Simulation summary

| Compound | Symmetry | System | Functional | Remark | Result |
|---|---|---|---|---|---|
| trigonal InAlAsSb | P3m1 | neutral Al vacancy, 36 atoms/cell | DFT (r2SCAN) | - | calculated E_LUMO − E_HOMO 0.000 eV |
| monoclinic MgCdZnS3 | Cm | neutral Cd vacancy, 36 atoms/cell | hybrid DFT (HSE06) | doubtful: the k-mesh, or the interpolation on it, may be too coarse | calculated E_LUMO − E_HOMO 0.071 eV |
| trigonal cobalt(II) fluorosulfate | P-3 | neutral F vacancy, 33 atoms/cell | hybrid DFT (HSE06) | - | calculated E_LUMO − E_HOMO 2.555 eV; total spin moment m_s of the cell 8 μ_B; largest local spin magnetic moment μ_spin 2.704 μ_B |
| GaAlSb2 | Pca21 | Si substituting for Ga, 1 in 8 | N12 | - | calculated E_LUMO − E_HOMO 0.000 eV |
| Cs2NaFeBr6 | I4/mmm | neutral Na interstitial, 30-atom cell | DD-RSH-CAM | not the ground state | calculated E_LUMO − E_HOMO 3.362 eV; total spin moment m_s of the cell 14 μ_B; largest local spin magnetic moment μ_spin 4.390 μ_B |
| Pb2AuI7 | P-1 | neutral I interstitial, 30-atom cell | LAK | - | calculated E_LUMO − E_HOMO 0.000 eV |
| monoclinic RuFeTe4 | P2/m | - | DFT-PBEsol | - | calculated E_LUMO − E_HOMO 0.025 eV |
| pyrite-type lead dioxide | Pa-3 | Pb-site Zn, doped with 12.5% zinc | hybrid DFT (HSE06) | doubtful: the moment doesn't fit the electron count, so bands are partly filled on this k-mesh | calculated E_LUMO − E_HOMO 0.000 eV; total spin moment m_s of the cell 2.25 μ_B; largest local spin magnetic moment μ_spin 0.360 μ_B |
| B20 cobalt monosilicide | P213 | Co-site Hf, substituted fraction x = 1/16 | hybrid DFT (HSE06) | - | calculated E_LUMO − E_HOMO 0.000 eV |
| chalcopyrite cadmium tin phosphide | I-42d | Cd-site Pb, substituted fraction x = 1/8 | DFT (LDA) | - | calculated E_LUMO − E_HOMO 0.000 eV |
| monoclinic CdSnSiO5 | C2/c | neutral Si vacancy, 48 atoms/cell | DD-RSH-CAM | - | calculated E_LUMO − E_HOMO 2.328 eV; total spin moment m_s of the cell 2 μ_B; largest local spin magnetic moment μ_spin 0.517 μ_B |
| tetragonal HfTi3Zn4 | P4/mmm | neutral Hf vacancy, 32 atoms/cell | DFT (LDA) | - | calculated E_LUMO − E_HOMO 0.000 eV |
| ceria (CeO2) | Fm-3m | O-site C, doped with 2.5% carbon | DFT (r2SCAN) | - | calculated E_LUMO − E_HOMO 0.590 eV |
| orthorhombic In5GaAs3Sb3 | Pmm2 | In-site Sn (site 5 of 5), substituted fraction x = 1/10 | DFT-PBEsol | - | calculated E_LUMO − E_HOMO 0.000 eV |
| L12 Pd3Sn | - | - | SCAN | - | calculated E_LUMO − E_HOMO 0.000 eV |
| tetragonal Si5GeSn4 | I-4m2 | - | DFT-PBEsol | - | calculated E_LUMO − E_HOMO 0.183 eV |